Relaxed structures from a DFT study of Cr on Mo's site beside an adatom of H in free-standing monolayer 2H-MoTe2

They can include metastable forms and reference structures, such as a clean host or a free molecule. Learned potentials proposed many of the starting structures, and made any amorphous part.

A slab (CrHMo35Te72, charge -1, net moment 4 μB), relaxed in HSE06:
109
Lattice="21.0747 0 0 -10.5374 18.2512 0 0 0 20" pbc="T T F"
Te -8.637 17.154 7.434
Te 3.546 2.042 7.503
Te 7.052 2.029 7.547
Te -0.003 2.195 7.458
Te -1.777 5.138 7.523
Te 1.774 5.138 7.522
Te 5.281 5.096 7.545
Te 3.515 8.139 7.55
Te -6.971 14.144 7.521
Te -5.199 17.216 7.522
Te 10.551 2.029 7.571
Te 14.055 2.005 7.604
Te 8.794 5.082 7.561
Te 12.301 5.068 7.586
Te 15.805 5.053 7.595
Te -3.521 8.119 7.576
Te -0.002 8.134 7.563
Te 7.029 8.128 7.57
Te 10.536 8.128 7.586
Te 14.046 8.112 7.576
Te -5.262 11.139 7.576
Te -1.752 11.152 7.563
Te 1.751 11.16 7.571
Te 5.251 11.152 7.584
Te 8.762 11.18 7.614
Te 12.286 11.166 7.59
Te -3.487 14.179 7.563
Te 0.007 14.186 7.57
Te 3.509 14.193 7.624
Te 6.972 14.187 7.598
Te -1.729 17.226 7.551
Te 1.753 17.229 7.592
Te 5.24 17.203 7.597
Te 17.573 1.978 7.662
Te 10.492 14.231 7.664
Te 8.888 17.292 7.969
Cr 0.494 0.256 9.151
Mo 3.605 0.015 9.282
Mo 1.814 3.112 9.283
Mo 5.28 3.053 9.31
Mo 8.792 3.052 9.344
Mo -1.751 3.178 9.343
Mo -0.012 6.096 9.334
Mo 3.519 6.121 9.331
Mo 7.033 6.092 9.344
Mo -8.647 15.143 9.341
Mo -5.249 15.193 9.334
Mo -3.477 18.239 9.33
Mo 10.527 0.001 9.36
Mo 12.294 3.034 9.372
Mo 15.787 3.039 9.395
Mo -3.5 6.094 9.364
Mo 10.539 6.089 9.361
Mo 14.054 6.093 9.37
Mo -1.759 9.136 9.356
Mo 1.759 9.132 9.351
Mo 5.258 9.12 9.36
Mo 8.769 9.131 9.372
Mo 12.304 9.13 9.37
Mo 15.802 9.118 9.365
Mo 3.491 12.142 9.381
Mo -7.002 12.164 9.364
Mo -3.498 12.155 9.356
Mo -0.008 12.161 9.362
Mo 6.962 12.161 9.399
Mo 10.544 12.154 9.393
Mo -1.742 15.206 9.351
Mo 1.727 15.202 9.381
Mo 5.245 15.205 9.435
Mo 3.489 18.226 9.4
Mo 8.617 15.048 9.497
Mo 6.815 18.189 9.496
Te 3.523 2.028 11.077
Te 7.022 2.03 11.108
Te 10.523 2.032 11.146
Te 0.013 2.064 11.053
Te 1.77 5.083 11.109
Te 5.268 5.069 11.111
Te 8.778 5.073 11.137
Te 12.291 5.074 11.149
Te -3.51 8.12 11.149
Te 0.003 8.113 11.129
Te 3.505 8.108 11.144
Te 7.018 8.103 11.146
Te 10.537 8.117 11.148
Te -5.255 11.148 11.149
Te -3.503 14.194 11.13
Te -8.742 17.247 11.076
Te -5.249 17.241 11.108
Te -1.762 17.233 11.142
Te 14.033 2.024 11.175
Te 17.598 2.076 11.16
Te -1.743 5.13 11.172
Te 15.808 5.082 11.158
Te 14.05 8.115 11.16
Te -1.758 11.149 11.152
Te 1.733 11.137 11.158
Te 5.23 11.112 11.174
Te 8.768 11.153 11.163
Te 12.312 11.153 11.162
Te -6.963 14.18 11.174
Te -0.022 14.182 11.159
Te 3.46 14.165 11.175
Te 10.594 14.202 11.157
Te 1.707 17.231 11.168
Te 6.91 14.093 11.286
Te 5.133 17.198 11.289
Te 8.664 17.156 11.254
H 7.733 16.622 12.566

A slab (CrHMo35Te72, charge -1, net moment 2 μB), relaxed in HSE06:
109
Lattice="21.0747 0 0 -10.5374 18.2512 0 0 0 20" pbc="T T F"
Te -1.761 5.118 7.546
Te 1.754 5.132 7.537
Te -6.973 14.16 7.508
Te 6.969 14.166 7.537
Te -5.213 17.21 7.509
Te 5.225 17.217 7.547
Te 3.506 2.047 7.592
Te 7.023 2.012 7.59
Te 10.538 2.029 7.561
Te 14.049 2.024 7.57
Te 17.571 2.023 7.601
Te -0.005 2.101 7.6
Te 5.261 5.078 7.574
Te 8.776 5.068 7.57
Te 12.292 5.07 7.572
Te 15.809 5.073 7.57
Te -3.513 8.124 7.565
Te -0.003 8.13 7.571
Te 3.512 8.126 7.565
Te 7.022 8.113 7.567
Te 10.536 8.117 7.57
Te 14.049 8.111 7.561
Te -5.252 11.139 7.557
Te 5.256 11.147 7.565
Te -1.75 11.156 7.555
Te 1.75 11.157 7.563
Te 8.77 11.156 7.574
Te 12.306 11.163 7.59
Te -3.505 14.191 7.592
Te 0 14.189 7.555
Te 3.495 14.188 7.571
Te 10.517 14.192 7.592
Te -1.735 17.23 7.557
Te 1.745 17.232 7.565
Te 8.715 17.205 7.599
Te -8.829 17.265 7.727
Mo 10.537 0.004 9.352
Cr 20.837 0.137 9.375
Mo 8.793 3.038 9.354
Mo 12.289 3.036 9.352
Mo 15.794 3.049 9.357
Mo 5.273 3.061 9.361
Mo -1.777 3.153 9.365
Mo 1.784 3.187 9.365
Mo -3.51 6.107 9.354
Mo -0.006 6.108 9.358
Mo 3.501 6.114 9.358
Mo 7.021 6.09 9.355
Mo 10.532 6.087 9.353
Mo 14.053 6.091 9.352
Mo -1.759 9.146 9.353
Mo 1.757 9.14 9.354
Mo 5.264 9.128 9.355
Mo 8.774 9.126 9.355
Mo 12.303 9.117 9.354
Mo 15.802 9.124 9.352
Mo -3.502 12.139 9.353
Mo -6.967 12.176 9.357
Mo -0.005 12.17 9.352
Mo 3.5 12.159 9.354
Mo 6.993 12.163 9.358
Mo 10.523 12.154 9.361
Mo -8.667 15.024 9.363
Mo 8.669 15.113 9.365
Mo -5.286 15.219 9.356
Mo -1.726 15.214 9.353
Mo 1.738 15.202 9.353
Mo 5.244 15.202 9.358
Mo -6.808 18.246 9.363
Mo -3.491 18.197 9.357
Mo 3.494 18.237 9.354
Mo 6.918 18.213 9.365
Te -8.83 17.265 10.814
Te 7.031 2.012 11.125
Te 10.539 2.028 11.144
Te 14.045 2.024 11.138
Te 17.562 2.028 11.125
Te -0.015 2.125 11.142
Te 3.513 2.056 11.136
Te 5.265 5.084 11.142
Te 8.778 5.069 11.138
Te 12.293 5.07 11.133
Te 15.807 5.076 11.138
Te -3.514 8.126 11.14
Te -0.004 8.135 11.138
Te 3.511 8.13 11.146
Te 7.022 8.113 11.142
Te 10.536 8.115 11.138
Te 14.05 8.11 11.144
Te -5.248 11.135 11.15
Te 5.252 11.145 11.146
Te 8.766 11.15 11.142
Te -1.75 11.157 11.149
Te 1.748 11.158 11.143
Te 12.31 11.156 11.125
Te -3.501 14.189 11.115
Te 0 14.188 11.149
Te 3.49 14.187 11.139
Te 10.513 14.181 11.135
Te 1.743 17.231 11.14
Te 8.689 17.202 11.142
Te -1.766 5.13 11.171
Te 1.754 5.141 11.184
Te -6.962 14.152 11.206
Te 6.962 14.161 11.184
Te -5.2 17.205 11.206
Te -1.73 17.228 11.15
Te 5.211 17.215 11.17
H -8.677 17.177 12.492

A slab (CrHMo35Te72, charge -1, net moment 6 μB), relaxed in HSE06:
109
Lattice="21.0747 0 0 -10.5374 18.2512 0 0 0 20" pbc="T T F"
Te -8.6 17.12 7.405
Te 3.538 2.047 7.486
Te 7.057 2.027 7.53
Te -0.011 2.195 7.452
Te 5.279 5.092 7.536
Te 8.799 5.074 7.547
Te -1.776 5.186 7.461
Te 1.767 5.151 7.503
Te 3.517 8.143 7.535
Te 0.001 8.154 7.548
Te -1.754 11.162 7.547
Te -6.967 14.134 7.504
Te -3.488 14.182 7.547
Te -5.187 17.217 7.505
Te -1.724 17.226 7.534
Te 10.558 2.023 7.558
Te 14.072 1.992 7.602
Te 12.313 5.056 7.578
Te 15.82 5.052 7.579
Te -3.526 8.134 7.564
Te 7.032 8.121 7.559
Te 10.538 8.116 7.574
Te 14.048 8.107 7.56
Te -5.266 11.144 7.56
Te 1.751 11.168 7.559
Te 5.257 11.151 7.583
Te 8.76 11.167 7.592
Te 12.275 11.161 7.583
Te 0.005 14.189 7.561
Te 3.504 14.187 7.618
Te 6.969 14.18 7.596
Te 1.751 17.224 7.582
Te 5.222 17.175 7.576
Te 17.599 1.943 7.693
Te 10.492 14.237 7.656
Te 8.883 17.305 8.02
Cr 0.549 0.258 9.127
Mo 3.606 0.004 9.26
Mo 5.282 3.039 9.293
Mo 8.795 3.045 9.33
Mo 1.817 3.129 9.262
Mo -1.742 3.293 9.318
Mo -3.494 6.109 9.348
Mo -0.016 6.12 9.315
Mo 3.512 6.126 9.315
Mo 7.039 6.085 9.33
Mo 10.542 6.079 9.348
Mo 1.765 9.145 9.338
Mo 5.262 9.112 9.349
Mo -1.76 9.153 9.341
Mo -7.009 12.172 9.349
Mo -3.503 12.162 9.341
Mo -8.648 15.145 9.321
Mo -5.257 15.19 9.316
Mo -1.748 15.211 9.339
Mo -3.468 18.239 9.315
Mo -0.012 18.247 9.349
Mo 12.299 3.02 9.362
Mo 15.793 3.053 9.384
Mo 14.067 6.094 9.356
Mo 8.774 9.129 9.361
Mo 12.305 9.121 9.356
Mo 15.791 9.131 9.351
Mo 3.489 12.142 9.374
Mo 6.988 12.149 9.394
Mo -0.011 12.166 9.351
Mo 10.52 12.15 9.382
Mo 1.723 15.2 9.375
Mo 5.238 15.185 9.436
Mo 3.486 18.2 9.397
Mo 8.605 15.044 9.499
Mo 6.758 18.127 9.505
Te 0.003 2.042 11.005
Te 3.511 2.032 11.055
Te 7.023 2.028 11.095
Te 10.527 2.027 11.135
Te 17.629 2.058 11.113
Te 1.76 5.09 11.091
Te 5.263 5.062 11.088
Te 8.782 5.064 11.125
Te 12.303 5.065 11.132
Te 15.824 5.086 11.148
Te -3.514 8.133 11.13
Te 0.005 8.129 11.113
Te 3.504 8.107 11.132
Te 7.021 8.093 11.133
Te 10.541 8.104 11.136
Te 14.053 8.111 11.149
Te 1.729 11.14 11.15
Te 12.304 11.148 11.141
Te -5.26 11.154 11.136
Te -1.763 11.157 11.141
Te -3.507 14.198 11.116
Te -0.03 14.183 11.148
Te 10.604 14.205 11.142
Te -8.713 17.21 11.053
Te -5.243 17.242 11.089
Te -1.762 17.234 11.134
Te 14.049 2.017 11.16
Te -1.738 5.168 11.193
Te 5.234 11.105 11.16
Te 8.77 11.137 11.166
Te -6.96 14.174 11.154
Te 3.449 14.154 11.174
Te 1.697 17.226 11.163
Te 6.909 14.08 11.29
Te 5.096 17.168 11.314
Te 8.633 17.151 11.267
H 7.727 16.607 12.595

A slab (CrHMo35Te72, charge -1, net moment 4 μB), relaxed in HSE06:
109
Lattice="21.0747 0 0 -10.5374 18.2512 0 0 0 20" pbc="T T F"
Te -6.943 14.148 8.099
Te 6.943 14.172 8.149
Te 3.506 2.026 8.195
Te 7.022 2.021 8.193
Te 10.541 2.031 8.197
Te 14.059 2.014 8.236
Te -0.005 2.115 8.19
Te -1.758 5.12 8.175
Te 1.76 5.111 8.178
Te 5.267 5.079 8.185
Te 8.781 5.074 8.187
Te 12.296 5.065 8.205
Te 15.811 5.06 8.22
Te -3.512 8.114 8.191
Te 0.002 8.128 8.186
Te 3.515 8.126 8.177
Te 7.025 8.118 8.183
Te 10.534 8.127 8.202
Te 14.048 8.108 8.186
Te -5.257 11.138 8.192
Te -1.749 11.15 8.174
Te 1.75 11.151 8.179
Te 5.262 11.15 8.207
Te 8.766 11.18 8.206
Te 12.298 11.171 8.194
Te -3.487 14.183 8.188
Te 0.002 14.186 8.186
Te 3.488 14.182 8.217
Te -5.235 17.208 8.163
Te -1.747 17.231 8.175
Te 1.738 17.233 8.205
Te 17.584 1.996 8.319
Te 10.526 14.265 8.3
Te -8.775 17.216 8.275
Te 5.228 17.204 8.261
Te 8.777 17.262 8.375
Cr 0.082 0.194 10.004
Mo 8.782 3.045 9.973
Mo 12.289 3.037 9.997
Mo 1.787 3.127 9.983
Mo 5.268 3.054 9.968
Mo 15.79 3.059 10.031
Mo -1.737 3.181 10.015
Mo -3.501 6.107 9.992
Mo -0.003 6.116 9.979
Mo 3.515 6.117 9.97
Mo 7.027 6.093 9.971
Mo 10.533 6.087 9.978
Mo 14.047 6.096 9.988
Mo -1.755 9.14 9.973
Mo 1.761 9.137 9.971
Mo 5.266 9.115 9.976
Mo 8.761 9.139 9.979
Mo 12.311 9.137 9.977
Mo 15.805 9.113 9.976
Mo 3.484 12.145 9.986
Mo 10.54 12.14 9.987
Mo -6.996 12.181 9.975
Mo -3.489 12.153 9.969
Mo -0.003 12.157 9.973
Mo 6.995 12.19 10.002
Mo -8.545 15.089 9.986
Mo 8.561 15.093 10.035
Mo -5.255 15.174 9.97
Mo -1.738 15.209 9.971
Mo 1.727 15.201 9.992
Mo 5.234 15.157 10.031
Mo -6.912 18.242 9.972
Mo -3.495 18.221 9.967
Mo -0.019 18.249 9.981
Mo 3.457 18.225 10.026
Mo 6.888 18.196 10.138
Te 7.017 2.019 11.744
Te 10.566 14.231 11.707
Te -8.733 17.212 11.703
Te 8.939 17.208 11.721
Te 3.521 2.026 11.751
Te 10.518 2.031 11.769
Te 14.026 2.03 11.801
Te 0.027 2.133 11.816
Te 17.597 2.137 11.792
Te 1.77 5.12 11.775
Te 5.267 5.077 11.753
Te 8.774 5.073 11.76
Te 12.285 5.08 11.769
Te 15.802 5.107 11.787
Te -1.741 5.158 11.816
Te -3.509 8.133 11.769
Te 0.005 8.137 11.761
Te 3.511 8.121 11.766
Te 7.023 8.11 11.766
Te 10.535 8.126 11.752
Te 14.047 8.122 11.773
Te -5.252 11.142 11.754
Te 1.737 11.139 11.773
Te 5.25 11.129 11.768
Te -1.752 11.152 11.769
Te 8.776 11.162 11.772
Te 12.31 11.164 11.764
Te 3.449 14.142 11.788
Te -3.489 14.183 11.751
Te -0.018 14.176 11.771
Te -5.229 17.207 11.775
Te -1.764 17.228 11.769
Te 1.681 17.222 11.793
Te -6.925 14.143 11.854
Te 6.938 14.135 11.901
Te 5.06 17.118 11.858
H 6.914 18.077 11.851

A slab (CrHMo35Te72, charge -1), relaxed in HSE06:
109
Lattice="21.0747 0 0 -10.5374 18.2512 0 0 0 20" pbc="T T F"
Te -8.649 17.162 7.448
Te 0.005 2.157 7.494
Te 1.765 5.147 7.525
Te -1.762 5.167 7.505
Te -5.196 17.213 7.52
Te 3.518 2.029 7.553
Te 7.047 2.026 7.55
Te 10.553 2.025 7.573
Te 14.067 2.001 7.617
Te 5.275 5.084 7.554
Te 8.794 5.072 7.574
Te 12.312 5.059 7.595
Te 15.821 5.055 7.593
Te -3.521 8.13 7.584
Te 3.52 8.141 7.565
Te 7.034 8.12 7.575
Te 10.542 8.112 7.584
Te 14.051 8.11 7.587
Te 0.003 8.155 7.564
Te -5.267 11.151 7.574
Te -1.755 11.165 7.574
Te 1.755 11.17 7.574
Te 5.264 11.158 7.586
Te 8.776 11.166 7.617
Te 12.285 11.156 7.594
Te -7.007 14.166 7.579
Te -3.496 14.183 7.565
Te 0.005 14.193 7.575
Te 3.511 14.191 7.626
Te 7.002 14.201 7.632
Te 10.488 14.217 7.629
Te -1.734 17.228 7.565
Te 1.751 17.228 7.597
Te 5.221 17.191 7.579
Te 17.592 1.96 7.701
Te 8.831 17.301 7.908
Cr 0.421 0.174 9.192
Mo 5.291 3.046 9.323
Mo 1.776 3.146 9.304
Mo -1.731 3.251 9.349
Mo 0 6.131 9.342
Mo 3.516 6.112 9.34
Mo -5.238 15.213 9.345
Mo -6.939 18.196 9.302
Mo -3.49 18.244 9.34
Mo 10.528 0.002 9.367
Mo 8.791 3.036 9.352
Mo 12.292 3.024 9.379
Mo 15.79 3.057 9.4
Mo -3.498 6.104 9.368
Mo 7.028 6.087 9.351
Mo 10.546 6.084 9.366
Mo 14.069 6.088 9.375
Mo -5.273 9.14 9.37
Mo -1.755 9.148 9.361
Mo 5.274 9.128 9.364
Mo 8.784 9.116 9.376
Mo 12.293 9.123 9.375
Mo 1.76 9.15 9.357
Mo -7.013 12.149 9.372
Mo 3.501 12.144 9.384
Mo -3.513 12.167 9.362
Mo -0.003 12.174 9.367
Mo 6.989 12.155 9.399
Mo 10.549 12.172 9.397
Mo -8.76 15.185 9.358
Mo -1.75 15.202 9.359
Mo 1.729 15.202 9.386
Mo 5.244 15.204 9.436
Mo 3.492 18.208 9.407
Mo 8.713 15.092 9.49
Mo 6.774 18.137 9.503
Te 0.012 2.046 11.066
Te 3.502 2.02 11.063
Te 7.021 2.027 11.125
Te 17.617 2.056 11.134
Te 1.761 5.105 11.132
Te 5.263 5.062 11.121
Te 8.779 5.064 11.138
Te -3.51 8.131 11.149
Te 0.008 8.137 11.141
Te 3.511 8.114 11.141
Te -6.994 14.194 11.138
Te -3.508 14.196 11.145
Te -8.727 17.241 11.106
Te -5.235 17.235 11.139
Te -1.763 17.234 11.144
Te 10.527 2.027 11.157
Te 14.047 2.02 11.174
Te 12.303 5.066 11.152
Te 15.824 5.084 11.169
Te -1.733 5.16 11.199
Te 7.024 8.098 11.151
Te 10.541 8.102 11.16
Te 14.055 8.113 11.16
Te 1.739 11.149 11.164
Te 5.246 11.121 11.177
Te 8.779 11.14 11.165
Te 12.308 11.143 11.169
Te -5.259 11.156 11.164
Te -1.759 11.161 11.153
Te 6.951 14.114 11.247
Te -0.022 14.188 11.166
Te 3.466 14.161 11.179
Te 10.58 14.187 11.199
Te 1.705 17.228 11.175
Te 5.111 17.177 11.316
Te 8.65 17.176 11.289
H 7.693 16.57 12.552

A slab (CrHMo35Te72, charge -2, net moment 3 μB), relaxed in r2SCAN+rVV10:
109
Lattice="21.2375 0 0 -10.6187 18.3922 0 0 0 20" pbc="T T F"
Te -0.004 2.2 7.447
Te -8.715 17.288 7.447
Te 3.536 2.041 7.53
Te 7.095 2.036 7.533
Te 5.31 5.126 7.533
Te -1.785 5.17 7.527
Te 1.78 5.192 7.493
Te 3.542 8.205 7.545
Te -7.033 14.261 7.527
Te -5.233 17.338 7.493
Te -1.742 17.357 7.544
Te 10.633 2.039 7.558
Te 14.171 2.018 7.604
Te 17.701 1.991 7.629
Te 8.857 5.113 7.556
Te 12.399 5.103 7.573
Te 15.936 5.096 7.582
Te -3.544 8.187 7.561
Te -0.002 8.205 7.551
Te 7.082 8.188 7.558
Te 10.619 8.186 7.573
Te 14.159 8.175 7.573
Te -5.3 11.229 7.561
Te -1.763 11.243 7.555
Te 5.297 11.246 7.569
Te 1.768 11.253 7.557
Te 8.833 11.263 7.604
Te 12.381 11.253 7.582
Te -3.514 14.287 7.551
Te 0.011 14.297 7.557
Te 3.545 14.308 7.613
Te 7.051 14.308 7.595
Te 10.575 14.334 7.629
Te 5.298 17.344 7.595
Te 1.769 17.356 7.569
Te 8.988 17.45 7.956
Cr 0.495 0.285 9.157
Mo 5.32 3.071 9.305
Mo 8.853 3.059 9.338
Mo -1.793 3.182 9.338
Mo 1.779 3.185 9.281
Mo 7.076 6.137 9.338
Mo 0.009 6.159 9.33
Mo 3.535 6.163 9.325
Mo 1.77 9.216 9.346
Mo -8.76 15.248 9.338
Mo -5.28 15.32 9.33
Mo -1.753 15.317 9.346
Mo -6.97 18.34 9.281
Mo -3.513 18.372 9.325
Mo 12.383 3.059 9.366
Mo 15.93 3.07 9.388
Mo 10.623 6.133 9.355
Mo 14.164 6.133 9.365
Mo -3.531 6.16 9.36
Mo -5.303 9.2 9.361
Mo -1.772 9.211 9.352
Mo 5.304 9.199 9.354
Mo 8.841 9.195 9.366
Mo 12.393 9.199 9.365
Mo 3.523 12.239 9.374
Mo -7.049 12.254 9.36
Mo -3.527 12.252 9.352
Mo -0.001 12.261 9.357
Mo 7.022 12.258 9.391
Mo 10.624 12.261 9.388
Mo 1.742 15.323 9.374
Mo 5.302 15.323 9.425
Mo 3.508 18.344 9.391
Mo 0 18.386 9.354
Mo 8.734 15.184 9.486
Mo 6.898 18.364 9.486
Te 3.519 2.032 11.046
Te 7.065 2.038 11.111
Te 10.605 2.041 11.146
Te 0.019 2.071 11.059
Te 1.778 5.138 11.131
Te 5.298 5.1 11.111
Te 8.84 5.104 11.13
Te 0.004 8.185 11.134
Te 3.533 8.175 11.138
Te 7.071 8.164 11.146
Te -3.528 14.303 11.133
Te -8.815 17.373 11.059
Te -5.28 17.363 11.131
Te -1.773 17.364 11.138
Te 14.151 2.034 11.161
Te 17.726 2.088 11.176
Te 12.389 5.108 11.151
Te 15.938 5.123 11.16
Te -1.751 5.16 11.159
Te -3.533 8.189 11.156
Te 10.618 8.175 11.151
Te 14.163 8.177 11.155
Te -5.293 11.237 11.156
Te -1.768 11.241 11.152
Te 1.752 11.231 11.161
Te 5.277 11.207 11.175
Te 8.837 11.237 11.161
Te 12.406 11.241 11.16
Te -7.026 14.296 11.159
Te -0.016 14.293 11.161
Te 3.499 14.282 11.17
Te 10.67 14.307 11.176
Te 8.761 17.319 11.243
Te 1.725 17.358 11.175
Te 6.992 14.22 11.27
Te 5.192 17.337 11.27
H 7.812 16.773 12.553

A slab (CrHMo35Te72, charge -2, net moment 1 μB), relaxed in r2SCAN+rVV10:
109
Lattice="21.2375 0 0 -10.6187 18.3922 0 0 0 20" pbc="T T F"
Te -8.689 17.301 7.424
Te 3.54 2.04 7.529
Te 7.097 2.039 7.529
Te -0.012 2.166 7.457
Te 5.313 5.127 7.533
Te -1.787 5.154 7.531
Te 1.777 5.174 7.495
Te 3.542 8.197 7.545
Te -6.998 14.254 7.494
Te -3.495 14.28 7.538
Te -5.215 17.333 7.491
Te -1.736 17.356 7.54
Te 10.631 2.044 7.558
Te 14.163 2.021 7.605
Te 17.686 1.99 7.63
Te 8.856 5.121 7.553
Te 12.394 5.111 7.569
Te 15.93 5.098 7.584
Te -3.543 8.181 7.557
Te -0.001 8.193 7.552
Te 7.084 8.195 7.556
Te 10.616 8.201 7.577
Te 14.155 8.181 7.568
Te -5.298 11.227 7.562
Te -1.758 11.234 7.55
Te 1.771 11.246 7.556
Te 5.301 11.248 7.582
Te 8.835 11.283 7.602
Te 12.376 11.272 7.573
Te 0.015 14.29 7.555
Te 3.535 14.307 7.614
Te 7.019 14.308 7.576
Te 5.287 17.344 7.612
Te 1.764 17.356 7.567
Te 10.567 14.395 7.679
Te 8.963 17.446 7.964
Cr 0.493 0.235 9.155
Mo 5.325 3.073 9.303
Mo 8.851 3.066 9.335
Mo -1.807 3.163 9.341
Mo 1.77 3.164 9.283
Mo 0.009 6.146 9.33
Mo 7.078 6.144 9.337
Mo 3.533 6.153 9.325
Mo -1.773 9.204 9.349
Mo 1.771 9.208 9.346
Mo -3.516 12.252 9.346
Mo -8.663 15.279 9.325
Mo -5.256 15.303 9.321
Mo -1.747 15.313 9.342
Mo -6.96 18.334 9.277
Mo -3.503 18.375 9.321
Mo 12.379 3.068 9.365
Mo 15.921 3.072 9.391
Mo 10.621 6.14 9.354
Mo 14.156 6.142 9.363
Mo -3.531 6.157 9.359
Mo -5.303 9.192 9.357
Mo 5.305 9.19 9.355
Mo 8.834 9.214 9.367
Mo 12.398 9.22 9.362
Mo 3.516 12.241 9.378
Mo -7.056 12.265 9.352
Mo 0.002 12.252 9.355
Mo 7.033 12.275 9.399
Mo 10.624 12.267 9.388
Mo 1.736 15.324 9.375
Mo 5.286 15.312 9.435
Mo 3.492 18.348 9.394
Mo -0.001 18.388 9.352
Mo 8.633 15.192 9.502
Mo 6.887 18.378 9.499
Te 0.011 2.037 11.049
Te 3.524 2.025 11.043
Te 7.068 2.039 11.109
Te 10.602 2.046 11.143
Te 1.775 5.122 11.13
Te 5.3 5.1 11.109
Te 8.841 5.11 11.13
Te 0.003 8.174 11.13
Te 3.532 8.165 11.138
Te 7.073 8.168 11.149
Te 10.619 8.189 11.144
Te -5.292 11.238 11.142
Te -1.766 11.233 11.149
Te -3.513 14.296 11.133
Te 10.674 14.369 11.13
Te -8.793 17.376 11.064
Te -5.263 17.354 11.121
Te -1.769 17.362 11.135
Te 14.14 2.04 11.163
Te 17.709 2.096 11.189
Te -1.753 5.148 11.157
Te 12.384 5.117 11.151
Te 15.931 5.13 11.158
Te -3.534 8.185 11.155
Te 14.159 8.185 11.154
Te 1.75 11.222 11.163
Te 5.277 11.204 11.17
Te 8.845 11.254 11.169
Te 12.406 11.26 11.161
Te -6.993 14.29 11.171
Te -0.018 14.286 11.159
Te 3.481 14.278 11.178
Te 1.715 17.359 11.179
Te 6.953 14.212 11.312
Te 5.171 17.339 11.27
Te 8.723 17.325 11.281
H 7.756 16.778 12.576

A slab (CrHMo35Te72, charge -2, net moment 5 μB), relaxed in r2SCAN+rVV10:
109
Lattice="21.2375 0 0 -10.6187 18.3922 0 0 0 20" pbc="T T F"
Te -8.693 17.265 7.403
Te 3.549 2.048 7.501
Te 7.103 2.039 7.528
Te -0.011 2.195 7.462
Te 5.312 5.127 7.532
Te -1.785 5.224 7.461
Te 1.776 5.192 7.493
Te 0.002 8.218 7.545
Te 3.543 8.206 7.535
Te -1.764 11.25 7.548
Te -7.028 14.253 7.519
Te -3.511 14.29 7.547
Te -5.234 17.343 7.498
Te -1.739 17.358 7.539
Te 10.64 2.039 7.557
Te 14.185 2.011 7.601
Te 8.863 5.114 7.55
Te 12.409 5.097 7.578
Te 15.947 5.089 7.579
Te -3.548 8.196 7.562
Te 7.084 8.188 7.558
Te 10.621 8.184 7.572
Te 14.16 8.173 7.566
Te -5.301 11.232 7.558
Te 5.294 11.24 7.572
Te 1.766 11.256 7.556
Te 8.833 11.264 7.606
Te 12.38 11.252 7.581
Te 0.011 14.3 7.558
Te 3.537 14.298 7.617
Te 7.036 14.302 7.609
Te 10.567 14.343 7.645
Te 5.275 17.314 7.574
Te 1.773 17.358 7.585
Te 17.743 1.956 7.689
Te 8.983 17.451 8.007
Cr 0.56 0.245 9.139
Mo 5.32 3.065 9.298
Mo 8.86 3.064 9.335
Mo 1.806 3.171 9.268
Mo -1.757 3.316 9.322
Mo 7.083 6.134 9.334
Mo -0.013 6.168 9.319
Mo 3.533 6.17 9.319
Mo -1.769 9.222 9.346
Mo 1.776 9.218 9.343
Mo -3.526 12.254 9.349
Mo -8.739 15.257 9.332
Mo -5.281 15.314 9.325
Mo -1.754 15.322 9.345
Mo -6.987 18.365 9.269
Mo -3.505 18.377 9.321
Mo 12.395 3.046 9.368
Mo 15.924 3.072 9.39
Mo 10.625 6.13 9.354
Mo 14.178 6.136 9.363
Mo -3.515 6.157 9.353
Mo -5.311 9.204 9.358
Mo 5.3 9.191 9.353
Mo 8.843 9.194 9.366
Mo 12.398 9.196 9.363
Mo 3.518 12.233 9.379
Mo 7.017 12.248 9.397
Mo -7.05 12.253 9.358
Mo -0.006 12.262 9.356
Mo 10.627 12.256 9.389
Mo 1.742 15.315 9.38
Mo 5.279 15.315 9.44
Mo 3.526 18.346 9.402
Mo -0.007 18.39 9.355
Mo 8.712 15.172 9.505
Mo 6.838 18.263 9.504
Te -0.004 2.051 11.003
Te 3.524 2.036 11.052
Te 7.069 2.041 11.106
Te 10.608 2.044 11.147
Te 17.773 2.063 11.124
Te 1.77 5.133 11.111
Te 5.296 5.099 11.101
Te 8.844 5.104 11.131
Te 12.398 5.106 11.145
Te -3.535 8.195 11.144
Te 0.007 8.192 11.125
Te 3.53 8.17 11.14
Te 7.072 8.159 11.143
Te 10.622 8.172 11.149
Te -3.53 14.306 11.131
Te -8.8 17.363 11.073
Te -5.287 17.371 11.111
Te -1.777 17.366 11.141
Te 14.163 2.035 11.172
Te 15.953 5.122 11.158
Te -1.747 5.206 11.202
Te 14.165 8.175 11.157
Te -5.293 11.24 11.154
Te -1.771 11.243 11.153
Te 1.745 11.228 11.162
Te 5.271 11.194 11.178
Te 8.841 11.234 11.163
Te 12.408 11.237 11.16
Te -7.021 14.292 11.159
Te -0.023 14.293 11.163
Te 3.484 14.265 11.184
Te 10.677 14.31 11.171
Te 1.72 17.361 11.173
Te 6.973 14.2 11.283
Te 5.157 17.308 11.322
Te 8.739 17.289 11.273
H 7.818 16.73 12.597
